| crystal | space group | case | method | remark | result |
|---|---|---|---|---|---|
| second transition state in the aqueous cleavage of the Si-Si bond of Si(OH)3-SiH3 (a cluster model of silicon) by HF | - | 4 further explicit waters, etchant at 1 mol/L, associative path; at this point: Si-Si breaks | ωB97M-V/SMD//B3LYP-D4 | - | Wiberg index of the scissile Si–Si bond to the leaving group 0.19; IAO partial charge of the central Si 1.94 e; net atomic charge of the leaving Si from IAO population analysis -0.27 e |
| gaseous SnCl3(NHMe) | - | name: trichloro(methylamido)tin | ωB97M-V//ωB97X-D3(BJ) | not checked against measurements | vertical IE 9.71 eV; vertical electron affinity 0.52 eV; adiabatic EA 2.02 eV; vertical photodetachment energy of the anion 3.49 eV |
| Ru | P63/mmc | cleavage on the (10-11) plane, cut between atomic planes 1.71 Å apart | r²SCAN | - | normal traction Tn at rigid opening δ = 0.15 Å 26.2 GPa; normal traction Tn at rigid opening δ = 0.3 Å 40.0 GPa; normal traction Tn at rigid opening δ = 0.45 Å 45.3 GPa; normal traction Tn at rigid opening δ = 0.52 Å 45.8 GPa; normal traction Tn at rigid opening δ = 0.6 Å 45.4 GPa; normal traction Tn at rigid opening δ = 0.8 Å 41.6 GPa |
| amorphous In-Zn mixed oxide with a molar In-to-Zn ratio of 1:3 | - | O atom (neighbours Zn at 2.02 Å (which has 4 O), Zn at 2.04 Å (4 O), In at 2.13 Å (5 O), In at 2.57 Å (6 O), In at 2.62 Å (5 O); 1.77 Å from the defect) at an O vacancy (charge +2; the missing O was bonded to 3 In and 1 Zn; nearest metals In at 2.0 Å, In at 2.2 Å, In at 2.6 Å, Zn at 2.8 Å and Zn at 2.9 Å) | LAK with a full core hole on r2SCAN geometries | such values missed their lab check; a learned potential made the glass; includes a lasting rearrangement of the glass | E_onset(with defect) − E_onset(without defect) for the same atom's O K-edge absorption -0.76 eV; O K-edge XANES centroid shift (same atom, with defect minus without) -0.08 eV |
| MgCp2 adsorbed on bare bixbyite In2O3(111) | - | molecular adsorption, coverage 0.56 nm⁻² | RPBE-D3//r2SCAN+rVV10 | not checked against measurements; partly dissociated, with a bond stretched by over 18% | binding energy to the surface (negative if bound) -1.74 eV |
| α-quartz silicon(IV) oxide | - | C interstitial defect, charge -1, C1 symmetry, local vibrational mode: the 2nd highest of 2, an asymmetric Si-C-Si stretch, in a phonon gap | r²SCAN | its lab check passed, but had no case like this | harmonic isotopic shift Δν relative to ¹²C on ¹³C labeling of the defect's C atom -21.3 cm^-1; ¹⁶O → ¹⁸O isotope shift of the harmonic frequency for a nearby O atom -25.3 cm^-1 |
| the gas-phase dissociation AlCl(OSiMe3)⁻ → AlCl + OSiMe3⁻ | - | - | ωB97M-V//ωB97X-D3(BJ) | not checked against measurements | E_diss at 0 K 2.75 eV |
| the aqueous equilibrium [Cu(H2O)4]⁺ + C7H5O2⁻ ⇌ [Cu(C7H5O2)(H2O)] + 3 H2O | - | ligand, in any protonation state: benzoate | ωB97M-V/SMD//B3LYP-D4 with 12 explicit outer waters | this method missed its lab check; the method's mean absolute error on like measurements is 1.8 log units | base-10 logarithm of the binding constant K at 25 °C 1.2; standard Gibbs free energy change for the reaction at 25 °C -6.6 kJ/mol |